Calculated properties

Calculations on an O atom (bonded to 2 In and 1 Ga; 3.11 Å from the defect) at an O vacancy holding one H (charge +1; as H on metal; the missing O was bonded to 3 In and 1 Ga; nearest metals Ga at 1.8 Å, In at 2.2 Å, In at 2.5 Å, In at 2.8 Å and In at 3.6 Å) in amorphous indium gallium zinc oxide with an atomic ratio of In:Ga:Zn = 10:1:1 with DFT-r2SCAN (remark: such values missed their lab check; a learned potential made the glass; the structure isn't a minimum in HSE06) yield a ¹⁷O NMR quadrupolar coupling parameter C_Q of 4.75 MHz and an asymmetry ηQ of the quadrupole coupling tensor of 0.05. Calculations on vanadium (V, which isn't a vacancy) on Ga's site in zinc-blende GaAs (F-43m) (charge -1, spin 3/2, about C3v symmetry) with r²SCAN on HSE06 geometries yield an integrated spin density summed over all As sites of 0.07 electrons, an integrated spin density summed over all Ga sites of 0.25 electrons and an integrated spin density summed over all V sites of 2.68 electrons. Calculations on N at the coincidence interface of Rh(111) with O-terminated α-quartz SiO2(0001) (one solute atom per 0.81 nm², matched at 13:4 surface cells, rotated by 13.9°, SiO2 strained by -1.5% and -1.5%) with DFT-r2SCAN (remark: this method missed its lab check; an idealized interface, with no sites tried inside the SiO2; the host has moments that may be an artifact; the fracture surfaces are metastable; the bare oxygen-rich face may have a lower form) yield a Δ(2γ_int) per solute atom in the Rice-Wang model, solute on the Rh fracture surface (negative = embrittling) of -1.11 eV and a work of separation with solute minus that without, per area (solute on the Rh side of the fracture) of -0.22 J/m^2. With DFT-r2SCAN, we obtain for an In atom (bonded to 5 O; to 6 O without the defect; 2.84 Å from the defect) at an O vacancy holding one H (charge -1; as H on metal; the missing O was bonded to 2 In and 2 Zn; nearest metals Zn at 1.7 Å, Zn at 1.9 Å, In at 2.4 Å, Zn at 2.5 Å and Ga at 3.2 Å) in amorphous indium gallium zinc oxide with an atomic ratio of In:Ga:Zn = 3:1:1 (remark: not checked against measurements; a learned potential made the glass; it may ionize in a larger cell; metals trap two of the electrons, and in HSE06 such forms are almost never as stable as charge +1; includes a lasting rearrangement of the glass; without the cell's charged background, about 0.2 eV higher per unit of positive charge; with the core hole its sign may differ) an initial-state ΔBE(In 1s) vs. the In mean in the defect-free film of 0.27 eV and an initial-state ΔBE(In 1s) vs. the same atom without the defect of 0.43 eV.